Ag4Zr (I4/m, no. 87); DFT (PBEsol); density of states within about 0.2 eV of the Fermi level 0.415 states/eV per atom
La2IrPd (Amm2), (010) surface, 5.9 Å film; mBEEF; density of states within about 0.2 eV of the Fermi level 0.695 states/eV per atom